Computed values

Calculations on Na2Li2Cl3Br in P4/mmm with r2SCAN (remark: doubtful: the cell and its end members may not have kept one structure) yield a mixing enthalpy with respect to Pm-3m Li4Cl3Br and Pm-3m Na4Cl3Br of 24.61 meV atom⁻¹.